Within HSE06 on a learned potential's paths, Ba migration by the vacancy mechanism in BaNiF4 in Cmc21 (charge: 2, path: the easiest) is found to have a migration barrier of 1.60 eV.
Within r2SCAN+rVV10 with HSE06 band edges, a silver-site vacancy (V_{Ag}) in AgK5O2S in P4/mmm is found to have a zero-phonon line energy E_ZPL for capture of a hole by the defect with charge -1 of 1.59 eV, a dFC (hole capture, initial charge state -1) of 0.56 eV, a mean phonon energy of the q → q + 1 hole-capture transition with q = -1 of 29 meV, a lower limit of the Huang-Rhys parameter for hole capture at q = -1 of 19.3, a crossing-point barrier for nonradiative multiphonon hole capture by the center in charge state -1 of 0.46 eV and a peak emission energy Eem for hole capture at charge -1 (if radiative) of 1.02 eV.
Within DFT-r2SCAN, the (101) surface of HoCoGa in Pnma (ending in Ho over Ga) (remark: 4f moments left out) is found to have a site-projected magnetic moment of the outermost Co atoms of 1.43 μB.
Within DFT-r2SCAN, RuY6O12 in R-3 is found to have an E_form of -3.3 eV per atom.
The (010) facet of C8H8Cu2N8 in P21/c (top layer Cu, then N, from the bulk band edges) was studied in DFT-HSE06, where its ionisation energy equals 6.3 eV.
Cobalt at an interstitial site (Co_{i}) in monoclinic ZrO2 was studied in r2SCAN with HSE06 band edges, where its unpaired electron count at charge +4 equals 3, its unpaired electron count at charge +3 equals 2, its unpaired electron count at charge +2 equals 1, its unpaired electron count at charge 0 equals 1 and its unpaired electron count at charge -1 equals 0.00.
Ba on Rb's site in Rb2K2OI2 in I4/mmm was studied in r2SCAN+rVV10 with HSE06 band edges (remark: further charges may be stable), where its emission bandwidth at room temperature for hole capture by a center of charge 0 equals 0.38 eV.
rhombohedral ZrCoF6 was studied in r2SCAN+U, where its total magnetic moment per atom equals 0.0 Bohr magnetons per atom.
The (001) surface of Ho2CuGe6 in Amm2 (ending in 2 Ge over Ho) was studied in DFT-r2SCAN, where its vacuum work function equals 5.2 eV.
Within r2SCAN with HSE06 band edges, Al on Si's site in forsterite (Mg2SiO4) in Pnma (remark: further charges may be stable) is found to have an emission FWHM at room temperature for electron capture in charge state 0 of 0.79 eV.
B on Ga's site next to O on As's site in zinc-blende GaAs in F-43m was studied in DFT-HSE06 (remark: B_Ga–O_As(-3) has rearranged away from the named sites), where its spin magnetic moment in the -3 charge state equals 0 μB.
Within RPA+ on HSE06's orbitals, Zn_{i} diffusion in BAs (zinc-blende, neutral) (remark: In r2SCAN a form with the displaced host atom further from the guest, or the host further rearranged, lies up to 0.3 eV below the lowest compact form; this method missed its lab check) is found to have an E_mig for diffusion in three dimensions of 0.75 eV.